First-principles data

DFT (LDA) gives C2MoZr2 (#187) (remark: doubtful: it includes the strain energy of another functional's geometry) a ΔEf of -0.54 eV per atom.